Simulation summary

When MgHg3ZnTe5 (space group R3m) (uniaxial [11-20] strain of -1.2%) is calculated with MACE-MPA-0 (machine-learned potential), the cell volume per atom is 35.0 Å³/atom.
We ran SG4 on Sr2Ir3Ag (space group R-3m) and found that its cell volume per atom is 19.3 Å³/atom.
We ran r²SCAN on Ti2CuAl (space group P4/mmm) and found that its cell volume per atom is 14.9 Å³/atom.
We ran r²SCAN on Rb3TeF (space group Pm-3m) ((001)-plane biaxial strain: +3%) and found that its cell volume per atom is 35.3 Å³/atom.
We ran vdW-DF3-opt1 on Y2H2SeS3 (space group Pm) (-1.5% uniaxial strain along [010]) and found that its cell volume per atom is 21.1 Å³/atom.
When Ni2Si3 (space group P63/mmc) is calculated with rMS-RPBEl, the cell volume per atom is 12.9 Å³/atom.
We ran HSE06 on CaFeO4 (space group I41/a) and found that its cell volume per atom is 12.4 Å³/atom.
We ran PBEsol on Sc3ZrCu2 (space group P4/mmm) ((001)-plane biaxial strain: -2.4%) and found that its cell volume per atom is 18.1 Å³/atom.
When Ta2Nb4Mo3W3 (space group I4/mmm) is calculated with vdW-DF3-opt2, the cell volume per atom is 16.6 Å³/atom.
When IrCuZn4Si2 (space group P-6m2) is calculated with vdW-DF-cx, the cell volume per atom is 14.4 Å³/atom.
When Sr2Zn2Al (space group Immm) is calculated with r²SCAN, the cell volume per atom is 26.5 Å³/atom.
We ran HSE03+SOC on Li3SO4F (space group P-43m) and found that its cell volume per atom is 10.2 Å³/atom.